Task: estimate the harmonic transition-state theory on optB88-vdW//rev-vdW-DF2 result for the reaction Mo(PhMe)* → Mo(cyclo[C(CH2)CHCHCHCHCH])* + H* on Mo(110) (remark: the same calculation in rev-vdW-DF2 missed its lab check on barriers).
Answer: log10 of the forward rate constant in s⁻¹ (200 °C) 8.7, log10 of the forward rate constant in s⁻¹ (300 °C) 9.4, log10 of the forward rate constant in s⁻¹ (400 °C) 9.9 and log10 of the backward rate constant in s⁻¹ (300 °C, per site at unit coverages) 3.2

Q: What does harmonic transition-state theory on r2SCAN+rVV10//rev-vdW-DF2 give for the reaction C5H6* → C5H5* + H* on the Rh(211) surface (remark: the same calculation in rev-vdW-DF2 missed its lab check on barriers; the slab's lower magnetic state isn't used)?
A: The log10 of the forward rate constant in s⁻¹ (200 °C) is 8.5, the log10 of the forward rate constant in s⁻¹ (300 °C) is 9.3, the log10 of the forward rate constant in s⁻¹ (400 °C) is 9.8, the log10 of the backward rate constant in s⁻¹ (300 °C, per site at unit coverages) is 4.7 and the log10 of the reaction probability per collision from the gas (300 °C) is 0.0.

Q: What does harmonic transition-state theory on r2SCAN+rVV10//rev-vdW-DF2 give for CCHCC(ads) → CHCC(ads) + C(ads) on Ru(0001) (remark: the same calculation in rev-vdW-DF2 missed its lab check on barriers)?
A: The log10 of the forward rate constant in s⁻¹ (200 °C) is 1.7, the log10 of the forward rate constant in s⁻¹ (300 °C) is 3.7, the log10 of the forward rate constant in s⁻¹ (400 °C) is 5.1 and the log10 of the backward rate constant in s⁻¹ (300 °C, per site at unit coverages) is 1.2.

Task: estimate the harmonic transition-state theory on optB88-vdW//rev-vdW-DF2 result for the decomposition of the OH adsorbate to H and O adatoms on iridium (211) (remark: the same calculation in rev-vdW-DF2 missed its lab check on barriers).
Answer: log10 of the forward rate constant in s⁻¹ (200 °C) 3.9, log10 of the forward rate constant in s⁻¹ (300 °C) 5.4, log10 of the forward rate constant in s⁻¹ (400 °C) 6.5 and log10 of the backward rate constant in s⁻¹ (300 °C, per site at unit coverages) 2.3